Computed values

hexagonal W$_2$MoSe$_6$ (#187), (0001) biaxial strain, ε = -1.5%; sX-LDA; calculated band-gap energy: 1.30 eV